Calculations on Y2NiPd7P4 (space group P-1) (close pair) with HSE06 yield a density of electronic states g(E) within roughly 0.4 eV on either side of the Fermi level of 0.297 states/eV per atom.

With r²SCAN+SOC, we obtain for a niobium-for-tantalum substitution (next to 7 Al, 5 Cu, 1 Ta and 3 W) in Ta₃WCu₄Al₄ (space group Cm, No. 8) (1 out of 9) a density of electronic states g(E) within roughly 0.4 eV on either side of the Fermi level of 0.392 states/eV per atom.

Calculations on Rh substituting for W in WP2 (space group C2/m) (1 in 12) with HISS yield a density of electronic states g(E) within roughly 0.4 eV on either side of the Fermi level of 0.156 states/eV per atom.

Calculations on Zn substituting for Fe in fcc Fe (space group Fm-3m) (1 in 27) with r2SCAN yield a density of electronic states g(E) within roughly 0.4 eV on either side of the Fermi level of 0.822 states/eV per atom, a near-EF spin polarization of -67.21 %, a total spin magnetic moment of the cell of 73.24 μ_B and a largest single-site spin moment (m_max) of 2.936 μ_B.

With HISS, we obtain for a ruthenium-for-titanium substitution in Ti₂AlC MAX phase (space group P6₃/mmc, No. 194) (1 out of 16) a density of electronic states g(E) within roughly 0.4 eV on either side of the Fermi level of 0.299 states/eV per atom.

Calculations on LaPd₆Si₄ (space group P-6m2, No. 187) with r²SCAN+SOC yield a density of electronic states g(E) within roughly 0.4 eV on either side of the Fermi level of 0.421 states/eV per atom.

Calculations on a tellurium-for-selenium substitution (site 1 of 2) in Pd₃AgSe₆ (space group R3, No. 146) (1 out of 24) with r²SCAN+D3(BJ)-ATM (remark: doubtful) yield a density of electronic states g(E) within roughly 0.4 eV on either side of the Fermi level of 0.434 states/eV per atom.

Calculations on a zirconium-for-scandium substitution (site 2 of 2) in LaYSc₆ (space group P-6m2, No. 187) (8.33% Zr doping) with r2SCAN yield a density of electronic states g(E) within roughly 0.4 eV on either side of the Fermi level of 1.563 states/eV per atom.